Q: What does PBEsol give for orthorhombic ZrNiIr (Imma)?
A: The bulk modulus B_0 is 231 GPa.